Computed values

Cu3 Ni2 Y2 (#12), Cu$_\text{Y}^{0}$ defect, supercell size: 28 atoms
functional: hybrid DFT (HSE06)
DOS near E$_F$ (about ±0.4 eV): 0.384 states/eV per atom

Ag1 La2 Ni4 P3 (#115), Ag$_\text{Ni}^{0}$ defect (site 3 of 3), 30-atom cell, μ$_i$ = μ$_i$(pure element)
functional: hybrid DFT (HSE06)
remark: doubtful: it includes the strain energy of another functional's geometry
defect formation energy: 1.39 eV

Hf1 Te1 (#187), Hf$_\text{Te}^{0}$ defect, supercell size: 36 atoms
functional: DFT (r2SCAN)
DOS near E$_F$ (about ±0.4 eV): 0.358 states/eV per atom

Al3 Pt1 Ti2 (#65), (010) surface, 12.0-Å-thick slab
functional: hybrid DFT (HSE06)
remark: doubtful: it includes the strain energy of another functional's geometry
E$_{surf}$: 2.05 J/m²

Mg2RuGa (P63/mmc), (10-10) surface, 7.5 Å film
functional: hybrid DFT (HSE06)
remark: doubtful: it includes the strain energy of another functional's geometry
E$_{surf}$: 1.48 J/m²

Al1 Mn1 Re1 (#107)
functional: rSCAN
DOS near E$_F$ (about ±0.4 eV): 0.562 states/eV per atom

ordered In$_{0.75}$Ga$_{0.25}$As (#221)
functional: MACE-MPA-0 (machine-learned potential)
V/N: 22.4 Å³ per atom

Rh2 Ta1 (#63)
functional: hybrid DFT (HSE06)
computed band gap: 0.00 eV

B2 Ge1 Nb4 Sn1 (#187), (11-20) surface, 8.2-Å-thick slab
functional: HISS
remark: doubtful: it includes the strain energy of another functional's geometry
E$_{surf}$: 2.66 J/m²

B3 Ga2 P5 (#44), Si$_\text{P}$ defect (next to 1 B), 1/15 substitution
functional: SevenNet-l3i5 (machine-learned potential)
energy of substitution: 0.76 eV

AlB2 (P6/mmm), P substituting for B, 1 in 48
functional: optB86b-vdW
remark: doubtful: it includes the strain energy of another functional's geometry
energy of substitution: 2.69 eV

As1 Ta1 (#194), (10-10) surface, 17.3-Å-thick slab
functional: HLE17
work function Φ: 5.30 eV